First-principles data

## CdNi5 (Cmmm, No. 65)
HSE results
net magnetic moment μ: 0.63 μ_B/atom

## CoPtNiSi3 (Pmm2, No. 25), ε = -3.6% along [100], all other strain components zero
r²SCAN results
avg. NN distance rNN: 2.293 Å
minimum distance from Si to its nearest neighbors: 2.216 Å
longest Si–neighbour distance in the first coordination sphere: 3.081 Å